Simulation summary

r2SCAN+rVV10 run on BaSi2As2 in P42mc, #105 finished: Ba 5p orbital occupancy per atom = 6.0, Ba 5p-band center vs. VBM (occupied states) = -13.84 eV, Si 3p orbital occupancy per atom = 2.6, As 4s orbital occupancy per atom = 1.7, As 4s-band center vs. VBM (occupied states) = -10.73 eV, As 4p orbital occupancy per atom = 4.1
DFT-r2SCAN run on Mn2HfS4 in P4122 finished: Mn 3d orbital occupancy per atom = 5.3, Mn 3d-band center vs. VBM (occupied states) = -2.92 eV, Hf 5d orbital occupancy per atom = 2.5, S 3p orbital occupancy per atom = 4.9, S 3p-band center vs. VBM (occupied states) = -3.40 eV
r2SCAN+rVV10 run on Na2AcScTe4 in P2/m, #10 finished: Sc 3d orbital occupancy per atom = 1.6, Sc 3d-band center vs. VBM (occupied states) = -1.76 eV, Ac 6d orbital occupancy per atom = 2.0, Ac 5f orbital occupancy per atom = 0.5, Ac 5f-band center vs. VBM (occupied states) = -2.33 eV, Te 5s orbital occupancy per atom = 1.7
DFT-r2SCAN run on YZrGa6 in P4/mmm finished: Ga 4p orbital occupancy per atom = 1.9, Ga 4p-band center vs. EF (occupied states) = -3.74 eV
DFT-r2SCAN run on Li2B24C in P-4n2, #118 finished: B 2p orbital occupancy per atom = 2.4, B 2p-band center vs. EF (occupied states) = -4.42 eV, C 2p orbital occupancy per atom = 3.3, C 2p-band center vs. EF (occupied states) = -3.89 eV
r2SCAN+rVV10 run on C6H8N12Zn in P-1, #2 finished: Zn 3d orbital occupancy per atom = 9.9, Zn 3d-band center vs. VBM (occupied states) = -5.32 eV, C 2p orbital occupancy per atom = 2.6, C 2p-band center vs. VBM (occupied states) = -6.48 eV, N 2p orbital occupancy per atom = 3.3, N 2p-band center vs. VBM (occupied states) = -4.95 eV
DFT-r2SCAN run on Sr2BiNbO6 in Pn-3 finished: Bi 6s orbital occupancy per atom = 1.8, Bi 6s-band center vs. VBM (occupied states) = -8.43 eV, Bi 6p orbital occupancy per atom = 1.3, Bi 6p-band center vs. VBM (occupied states) = -4.88 eV, Nb 4d orbital occupancy per atom = 2.6, Nb 4d-band center vs. VBM (occupied states) = -4.65 eV
DFT-r2SCAN run on Ir6Zn5Ge in Cmmm, #65 finished: Ir 5d orbital occupancy per atom = 8.4, Ir 5d-band center vs. EF (occupied states) = -2.56 eV, Zn 3d orbital occupancy per atom = 10, Zn 3d-band center vs. EF (occupied states) = -6.97 eV, Ge 4s orbital occupancy per atom = 1.4, Ge 4s-band center vs. EF (occupied states) = -10.21 eV
DFT-r2SCAN run on Y11Ir4In9 in Cmmm, #65 finished: Y 4d orbital occupancy per atom = 2.1, Y 4d-band center vs. EF (occupied states) = -2.19 eV, Ir 5d orbital occupancy per atom = 8.1, Ir 5d-band center vs. EF (occupied states) = -2.42 eV, In 5s orbital occupancy per atom = 1.1, In 5s-band center vs. EF (occupied states) = -5.85 eV
r2SCAN+rVV10 run on ordered LaBr2.5Cl0.5 in Pm, #6 finished: La 5d orbital occupancy per atom = 1.6, La 4f orbital occupancy per atom = 0.2, La 4f-band center vs. VBM (occupied states) = -1.25 eV, Br 4p orbital occupancy per atom = 5.4, Br 4p-band center vs. VBM (occupied states) = -1.51 eV, Cl 3p orbital occupancy per atom = 5.4
r2SCAN+rVV10 run on C3H6K2N10O4 in P-1 finished: N 2p orbital occupancy per atom = 3.2, N 2p-band center vs. VBM (occupied states) = -4.80 eV, H 1s orbital occupancy per atom = 0.4, H 1s-band center vs. VBM (occupied states) = -7.32 eV
r2SCAN+U run on CaCuIrO5 in P-1 finished: Cu 3d orbital occupancy per atom = 9.2, Cu 3d-band center vs. VBM (occupied states) = -3.66 eV, Ir 5d orbital occupancy per atom = 6.1, Ir 5d-band center vs. VBM (occupied states) = -4.94 eV, O 2p orbital occupancy per atom = 5.0, O 2p-band center vs. VBM (occupied states) = -3.41 eV
DFT-r2SCAN run on SrPd4SnP2 in P4/mmm, #123 finished: P 3p orbital occupancy per atom = 3.8, P 3p-band center vs. EF (occupied states) = -4.30 eV
DFT-r2SCAN run on Sr2Rh3PtGe4 in P-4m2, #115 finished: Rh 4d orbital occupancy per atom = 8.5, Rh 4d-band center vs. EF (occupied states) = -2.73 eV, Pt 5d orbital occupancy per atom = 9.0, Pt 5d-band center vs. EF (occupied states) = -4.06 eV, Ge 4s orbital occupancy per atom = 1.5, Ge 4s-band center vs. EF (occupied states) = -9.12 eV
DFT-r2SCAN run on Zr2NiAs in P21/m, #11 finished: Zr 4d orbital occupancy per atom = 3.1, Zr 4d-band center vs. EF (occupied states) = -2.12 eV, Ni 3d orbital occupancy per atom = 8.8, Ni 3d-band center vs. EF (occupied states) = -2.32 eV, As 4s orbital occupancy per atom = 1.5, As 4s-band center vs. EF (occupied states) = -12.07 eV
r2SCAN+U run on PbMn3(PO4)3 in Imma, #74 finished: P 3p orbital occupancy per atom = 1.0, P 3p-band center vs. VBM (occupied states) = -6.34 eV, O 2p orbital occupancy per atom = 5.1, O 2p-band center vs. VBM (occupied states) = -4.19 eV